Computed values

With r2SCAN meta-GGA, we obtain for PdSi$_{39}$ (I$\bar{4}$, no. 82) a calculated density of 2.48 g/cc and a cohesive energy of the solid of 4.63 eV atom⁻¹.